When Ag4HgCl8 (space group P-1) is calculated with r²SCAN+rVV10, the 4d-projected electron count per Ag site in the occupied bands is 9.7, the normalized first moment of the occupied Ag 4d projected density of states about EF is -2.84 eV, the 5d-projected electron count per Hg site in the occupied bands is 9.9, the normalized first moment of the occupied Hg 5d projected density of states about EF is -6.31 eV, the 3p-projected electron count per Cl site in the occupied bands is 5.5 and the normalized first moment of the occupied Cl 3p projected density of states about EF is -2.94 eV.
When YRuRh2Ga4 (space group R-3m) is calculated with r2SCAN meta-GGA, the 4s-projected electron count per Ga site in the occupied bands is 1.0, the normalized first moment of the occupied Ga 4s projected density of states about EF is -7.12 eV, the 4p-projected electron count per Ga site in the occupied bands is 2.0 and the normalized first moment of the occupied Ga 4p projected density of states about EF is -3.60 eV.
When C14H8Br2 (space group P21) is calculated with r²SCAN+rVV10, the 2p-projected electron count per C site in the occupied bands is 3.1, the 1s-projected electron count per H site in the occupied bands is 0.7, the centroid of the occupied H 1s PDOS (E_VBM = 0) is -6.11 eV, the 4p-projected electron count per Br site in the occupied bands is 5.1 and the centroid of the occupied Br 4p PDOS (E_VBM = 0) is -2.74 eV.
We ran r²SCAN+rVV10 on La2RhTe (space group P21/m) and found that its 5s-projected electron count per Te site in the occupied bands is 1.6, its normalized first moment of the occupied Te 5s projected density of states about EF is -11.60 eV, its 5p-projected electron count per Te site in the occupied bands is 4.4 and its normalized first moment of the occupied Te 5p projected density of states about EF is -3.31 eV.